DFT results

## rutile TiO2 with 2 Al for Ti and 1 O vacancy in 8 formula units, lowest arrangement found, (101) film clamped to the lattice of MoO2, space group P1
GGA-PBEsol results
remark: not checked against measurements; the film keeps a shear from its dopants' order
in-plane strain εa imposed through the basal lattice constant (tensile > 0): 6.54 %
in-plane strain εc imposed through lattice constant c (tensile > 0): -5.91 %